Calculated properties

We ran r2SCAN meta-GGA on La₂RhPdAu (space group P2₁/m, #11) and found that its perceptual lightness L* is 75, its a* is -2, its b* coordinate in CIELAB colour space is 2 and its chroma (C*_ab) is 3.

We ran r2SCAN meta-GGA on Sc₂B₃C₂ (space group Cmmm, #65) and found that its ΔE_f is -0.66 eV per atom.

When BiNiNbO₅ (space group P1̄, #2) is calculated with r2SCAN+U (remark: Some of its fitted couplings may be false, so none of these values can be relied on), the T_N is 4.8 K, the T_ord (mean field) is 10 K, the Curie–Weiss temperature is 0.46 K, the magnon bandwidth is 3.9 meV, the maximum magnon velocity is 0.80 km s⁻¹ and the lowest magnon velocity is 0.35 km s⁻¹.

We ran r2SCAN meta-GGA on ScHf₂Co (space group Pnma, #62) and found that its volume-normalized absorption cross section of a small nanosphere in water (400–700 nm) is 14 μm²/μm³ and its volume-normalized absorption cross section of a small nanosphere in water (700–1350 nm) is 4.7 μm²/μm³.